Calculated properties

formula	space group	case	method	remark	result
Ba₂CoNbO₆	I4/mmm	neutral O vacancy	DFT (r2SCAN)	-	net moment change per monovacancy (ΔM_vac) -2 μ_B
ordered Cu₂Te₂.₅S₀.₅	Pmmn	-	DFT (r2SCAN)	-	net magnetic moment μ 0.00 μB/atom
Sc₂SiTe	R3̄m	-	r2SCAN+rVV10	-	bulk modulus K 74 GPa
AgTiTaO5	C2/m	(110) surface	DFT (r2SCAN)	-	surface formation energy 0.67 J/m2
GeB₂O₄	P2₁	-	a learned potential, on a structure that the potential relaxed and DFT didn't	-	equilibrium volume V_0 from ML force field relaxation only (no DFT relaxation) 9.26 Å³ per atom; MLFF formation energy E_form of the MLFF-optimised structure without DFT re-optimisation -2.148 eV atom⁻¹; machine-learned force field energy above the hull of competing phases (MLFF-optimised geometry, not optimised by DFT) 201 meV/atom
Ga₂Ge₂AsTe	P3̄m1	-	G0W0 with spin-orbit coupling	-	calculated energy band gap 0.70 eV
Rb₂CuMgAlTe₄	C222	-	r2SCAN+rVV10	-	net magnetic moment μ 0.00 μB/atom
(111)-oriented Mg₁₄Rh₆IrCu₂₁ surface	P1̄	-	DFT (r2SCAN)	on the IrCu20 side of (111), C next to Ir, H to Cu and Ir	DFT-r2SCAN energy of side-by-side CH₄ dissociation products -0.17 eV
La3GaC	Pnma	(010) surface	DFT (r2SCAN)	-	surface formation energy 0.83 J/m2
TlHf₄Zr₂N₇	R3̄m	-	DFT (r2SCAN)	-	E_f -1.69 eV atom⁻¹
ordered KGa₀.₅Al₀.₅Se₂	I4̄2m	-	hybrid DFT (HSE06)	-	net magnetic moment μ 0.00 μB/atom
Cs2C9	P6/mmm	-	r2SCAN+rVV10	-	volume 13.0 Å³ per atom